O interstitial near the amorphous HfO2/amorphous In3GaZn2O8 interface (defect bonded to 3 Hf and 1 Zn at q = 0 and to 3 Hf and 1 Zn at q = -2, located in amorphous HfO2 0.8 Å from interface 2) was studied in hybrid DFT (HSE06) (remark: one site in one model; shallow levels aren't counted), where its lowest-formation-energy charge state with the Fermi level at the valence band edge of amorphous In3GaZn2O8 equals 0.00 e and its most stable charge state when EF lies at the CBM of a-In3GaZn2O8 equals -2 e. The reaction Si-O-H* + SiH3(NiPr2) → Si-O-SiH3* + HNiPr2 (next cycle's ligand exchange; following O-H* + SiCl4 → O-SiCl3* + HCl and then O-SiCl3* + H2O → O-SiCl2(OH)* + HCl and then O-SiCl2(OH)* + H2O → O-SiCl(OH)2* + HCl and then O-SiCl(OH)2* + H2O → O-Si(OH)3* + HCl; the grafted Si is bonded to one O of the surface) on α-cristobalite SiO2(101) at a hydroxyl coverage of 4.9 nm⁻² (one OH per silanol Si) (cell area 1.63 nm²) was studied in rev-vdW-DF2//r²SCAN+rVV10 (remark: not checked against measurements; the by-product is still bonded), where its reaction energy from isolated reactants to adsorbed products (before desorption) equals -0.62 eV and its energy required to desorb the gaseous product equals 0.02 eV. an N vacancy in the near-interface region of Si3N4 on polar-face GaN (5.1 Å inside the a-Si3N4 layer, measured from interface 1 with the Ga-face (0001) of GaN) was studied in hybrid DFT (HSE06) (remark: one site in one model; includes a wider rearrangement of the stack; this method missed its lab check), where its (+1/0) charge transition level above the VBM of GaN equals 2.46 eV. An O atom (bonded to 2 Ga and 1 Zn; 2.89 Å from the defect) at an O vacancy (charge 0; the missing O was bonded to 2 Ga and 1 Zn; nearest metals Ga at 1.5 Å, Ga at 1.7 Å, Ga at 3.5 Å, Ga at 3.6 Å and Zn at 3.6 Å) in a-Ga-Zn-O (cation ratio Ga:Zn = 1:1) was studied in LAK on r²SCAN geometries (remark: such values missed their lab check; a learned potential made the glass; includes a lasting rearrangement of the glass), where its ¹⁷O quadrupole coupling constant (C_Q) equals 4.51 MHz. An O atom (bonded to 4 In; 3.87 Å from the defect) at interstitial H (charge -1; as a hydroxyl; nearest metals In at 2.5 Å, In at 2.6 Å, In at 2.7 Å, In at 2.8 Å and In at 2.9 Å) in amorphous In2O3 (a-In2O3) was studied in DFT (r2SCAN) (remark: not checked against measurements; a learned potential made the glass; it may ionize in a larger cell; metals trap two of the electrons, and in HSE06 such forms are almost never as stable as charge +1; includes a lasting rearrangement of the glass; without the cell's charged background, about 0.2 eV higher per unit of positive charge; with the core hole its sign may differ), where its O 1s XPS binding energy shift (initial-state approximation) referenced to the mean of all O sites in the defect-free film equals 0.37 eV and its change in the atom's initial-state O 1s binding energy on introducing the defect equals 0.42 eV. An O atom (neighbours Ga at 1.82 Å (which has 4 O), In at 2.11 Å (5 O), In at 2.12 Å (4 O); 2.46 Å from the defect) at an O vacancy with one H 3.0 Å away (charge 0; as H on metal; the missing O was bonded to 1 In, 1 Ga and 1 Zn; the metals nearest to the vacant site are Zn at 1.7 Å, In at 2.1 Å, Ga at 2.5 Å, Zn at 3.2 Å and Zn at 3.5 Å) in amorphous InGaZnO4 (cooled at 270 K/ps) was studied in DFT (r2SCAN) (remark: a learned potential made the glass; this form is never the stable one in HSE06), where its s contribution to the local spin moment in the PAW sphere equals 0.004 electrons and its p component of the local spin magnetization in the PAW sphere equals 0.054 electrons. perovskite BaZrO3 with 1 Al substituting for Zr and 1 H interstitial per 8 formula units (lowest in energy of the configurations tested, no applied stress, space group Pm) was studied in r²SCAN+rVV10 (remark: not checked against measurements; its symmetry isn't settled), where its mean Ba–X distance (X = bonded atom) equals 2.941 Å, its shortest Ba bond length equals 2.814 Å, its effective co-ordination number of barium equals 11.8, its Δr_max(Ba) from the ideal site equals 0.09 Å, its mean Zr–X distance (X = bonded atom) equals 2.093 Å and its shortest Zr bond length equals 2.029 Å. Within optB86b-vdW on r²SCAN geometries, dissolved Rh in NbN in P-6m2 (rich limits set by the pure elements or spontaneous vacancies, ignoring other compounds) (remark: the same calculation in r2SCAN missed its lab check) is found to have an equilibrium Ea for Nb-vacancy-assisted diffusion from the ground-state site, Nb-rich of 5.83 eV and an activation energy for Nb-vacancy-mediated diffusion at equilibrium under N-rich conditions, referenced to the most stable site of 3.16 eV. the Cr(CO)3(PF3)⁻ + CO⁺ ion-pair channel of gas-phase Cr(CO)4(PF3) under electron impact was studied in ωB97M-V//ωB97X-D3(BJ) (remark: not checked against measurements), where its thermochemical threshold at 0 K equals 13.99 eV. Within rev-vdW-DF2, the transfer of one hydrogen atom from CH3OH* to the surface, leaving CH2OH*, on Ru(0001) initially covered with 1.3 Cp rings/nm² (supercell area of 1.59 nm²) (remark: this method missed its lab check on clean surfaces' barriers) is found to have an Ea from the adsorbed reactant of 0.69 eV and a reverse activation energy relative to the separately adsorbed products of 0.96 eV. Within r²SCAN+rVV10, the reaction AlI* + F* + HI(g) → AlI2* + HF(g) at a top Al atom (originally bonded to 6 F) on 6-coordinate surface site on α-AlF3(01-12) (1.92 nm² supercell) (remark: not checked against measurements; a state may be metastable) is found to have a reaction energy of the ligand uptake step of 1.10 eV. Within DFT (r2SCAN), a Zn atom (bonded to 4 O; 2.28 Å from the defect) at interstitial H (charge +1; as a hydroxyl; nearest metals Zn at 2.2 Å, Zn at 2.3 Å, Zn at 2.4 Å, Zn at 2.5 Å and Zn at 2.6 Å) in a-In-Zn-O (cation ratio In:Zn = 1:5) (remark: such values missed their lab check; a learned potential made the glass) is found to have a C_Q (e²qQ/h) of ⁶⁷Zn of -15.8 MHz and a quadrupolar asymmetry parameter ηQ of 0.78. the dissociation step AlH(CH3)2(ad) → AlH(CH3)(ad) + CH3(ad) on Al/Ni-terminated NiAl(110) precovered with 22.4 × 10¹⁴ Ni atoms/cm² (supercell area of 0.94 nm²) was studied in rev-vdW-DF2 (remark: the surface itself rearranges), where its breaking Al-C bond distance at the TS equals 3.05 Å, its ν‡ (magnitude of the imaginary frequency, fixed slab) equals 69 cm⁻¹, its q_ads(TS), net Bader charge equals 0.64 e and its ZPE correction to the forward barrier equals -0.02 eV. Within RPBE//rev-vdW-DF2, the reaction AlH3(N(CH3)3)* → AlH3* + N(CH3)3* on Al/Sc-terminated Al3Sc(111) precovered with 2.5 Me-amd per nm² (2.03 nm² cell, Me-amd: N,N'-dimethylacetamidinate) (remark: the layer rearranges into a higher form than its reference, and a lower one may exist; only an estimate, as no saddle converged) is found to have a transition-state energy relative to the gas-phase reactant of 0.36 eV. Within PBEsol ΔSCF on r²SCAN geometries, F on the O site adjacent to Zr on the La site in hexagonal La2O3 in P-3m1 (charge +2, on the O site with 6 La at 2.73 Å, atom: Zr with 5 O at 2.04 to 2.17 Å, part of the defect) (remark: such values missed their lab check, which had only other elements) is found to have a Zr 3d core-level shift with respect to Zr_La in the +1 charge state of 0.03 eV. Within hybrid DFT (HSE06), Li on the Zn site adjacent to S on the O site in wurtzite ZnO (charge 0, spin 1/2, about Cs symmetry, nucleus: O with 1 Li at 1.87 Å and 3 Zn at 1.94 to 1.95 Å, 3.19 Å from the atom with the most spin, mean of 2 alike) (remark: this charge is never the stable one) is found to have an oxygen-17 hyperfine interaction tensor eigenvalue closest to zero of -1.21 MHz, a ¹⁷O HFC principal value Aii (second largest in magnitude) of -1.28 MHz, a ¹⁷O principal hyperfine coupling constant (largest in magnitude) of -26.6 MHz and a core contribution to the ¹⁷O Fermi contact term of 7.20 MHz. the gas-phase TS for protolytic formation of Ga(C2H5)I2 from Ga(C2H5)2I and HI with release of C2H6 (on the singlet surface) was studied in ωB97X-D3(BJ), where its imaginary frequency magnitude equals 910 cm⁻¹, its bond length d_Ga–H of the additional bond between the two reacting species equals 1.89 Å, its Mayer bond order of the additional Ga–H bond between the two reactants equals 0.13 and its net Hirshfeld charge on the first reactant moiety equals 0.00 e. the breaking of the germanium-germanium bond in Ge(OH)2F-GeH3 (a molecular model of germanium) by the OH⁻ ion in water (3 extra explicit H2O, [etchant] = 1 M, associative pathway) was studied in ωB97M-V/SMD//B3LYP-D4 (remark: this method missed its lab check; the change with temperature is unreliable; ωB97M-V's barriers for Ge and SiGe are far above those from measured etch rates), where its effective activation Gibbs energy at 80 °C (maximum rise above the lowest preceding minimum, reactants included) equals 90.0 kJ/mol and its log10 k (Eyring, per bond, k in s⁻¹, 80 °C, 1 M etchant) equals -0.5. gaseous TaO2I (name: iododioxotantalum) was studied in G0W0@ωB97X-D3(BJ)//ωB97X-D3(BJ) (remark: not checked against measurements), where its EB of occupied level 7 (numbered from the HOMO, degenerate levels grouped) equals 12.8 eV, its EB of occupied level 8 (numbered from the HOMO, degenerate levels grouped) equals 13.1 eV, its EB of occupied level 9 (numbered from the HOMO, degenerate levels grouped) equals 13.5 eV, its EB of occupied level 10 (numbered from the HOMO, degenerate levels grouped) equals 21.3 eV and its EB of occupied level 11 (numbered from the HOMO, degenerate levels grouped) equals 27.6 eV. the Mo((CH3)3CN)2(N(CH3)2)2* → Mo((CH3)3CN)2(N(CH3)2)* + N(CH3)2* step on Mo(110) with a preadsorbed CH3 layer of 5.7 nm⁻² (supercell area of 1.75 nm²) was studied in r²SCAN+rVV10//rev-vdW-DF2 (remark: the same calculation in rev-vdW-DF2 missed its lab check on clean surfaces' barriers; the saddle has no imaginary mode on a rigid slab; getting through the layer probably has a higher barrier), where its Ea from the adsorbed reactant equals 0.21 eV and its transition-state energy relative to the gas-phase reactant equals -0.78 eV. Within r²SCAN-D4//rev-vdW-DF2, solid Ca(C9H10BN6)2 (C9H10BN6 has SMILES c1cnn([BH-](n2cccn2)n2cccn2)c1) (molecular crystal, sp. gr. P21/c, Z(primitive) = 4, assumed isotypic with the Sr analogue) (remark: the same calculation in rev-vdW-DF2 missed its lab check on differences between like compounds; melting and decomposition are ignored; this method overstates metal-organics' vapor pressures, on average over tenfold) is found to have a common logarithm of the equilibrium vapor pressure in Pa at 25 °C of -6.3, a common logarithm of the equilibrium vapor pressure in Pa at 125 °C of 0.1, a common logarithm of the equilibrium vapor pressure in Pa at 175 °C of 2.3, a common logarithm of the equilibrium vapor pressure in Pa at 225 °C of 4.0 and a T_sub(P_vap = 1 Torr) of 444 K. Within LAK on r²SCAN geometries, an O atom (bonded to 3 In and 1 Ga; 2.72 Å from the defect) at an O vacancy (charge +2; the missing O was bonded to 3 In; nearest metals In at 2.2 Å, In at 2.5 Å, In at 3.1 Å, Ga at 3.5 Å and In at 3.5 Å) in amorphous 3:1:1 indium-gallium-zinc oxide (remark: such values missed their lab check; a learned potential made the glass) is found to have a ¹⁷O quadrupole coupling constant (C_Q) of 3.35 MHz. gaseous Ga(EtCp) (name: (ethylcyclopentadienyl)gallium) was studied in binary-encounter-Bethe (BEB) theory on G0W0 levels//ωB97X-D3(BJ) (remark: not checked against measurements), where its ⟨σ_ion v⟩ for Maxwellian electrons at kT_e = 2 eV equals 1e-15 m³/s, its ⟨σ_ion v⟩ for Maxwellian electrons at kT_e = 3 eV equals 6.4e-15 m³/s, its ⟨σ_ion v⟩ for Maxwellian electrons at kT_e = 5 eV equals 3.5e-14 m³/s and its ⟨σ_ion v⟩ for Maxwellian electrons at kT_e = 10 eV equals 1.6e-13 m³/s. An O atom (bonded to 5 Hf at 2.13 to 2.79 Å; 2.3 Å from the defect's centre; 6.1 Å into the amorphous HfO2 from the other interface) at an O vacancy (charge +2; 6.1 Å into the amorphous HfO2 from the interface) in a stack of amorphous HfO2 film on a monolayer of MoS2 was studied in HSE06 ΔSCF on HSE06+D3(BJ) geometries (remark: atoms' shifts narrowly missed their lab check; one small model of the interface; includes a wider rearrangement of the stack), where its EB − ⟨EB⟩ for O 1s (average taken inside the amorphous HfO2 without the defect) equals 0.49 eV.